Computed values

hexagonal Mg3ZnAl3 [P63/m], Sn_Al, site fraction 1/12 by r²SCAN+SOC (remark: doubtful: it includes the strain energy of another functional's geometry) → substitution energy 0.40 eV
orthorhombic Hf2PdZnGe2 [Pmc21], Au_Zn, site fraction 1/4 by r²SCAN+SOC (remark: doubtful: it includes the strain energy of another functional's geometry) → substitution energy -0.29 eV
tetragonal HfTi4NbN6 [P4/mmm], Mn_Ti (site 2 of 2), site fraction 1/16 by r2SCAN meta-GGA (remark: doubtful: it includes the strain energy of another functional's geometry) → substitution energy 3.85 eV
trigonal Zr3IrRhAuZn3 [P3], In_Ir, site fraction 1/6 by DFT (PBEsol) → substitution energy 1.38 eV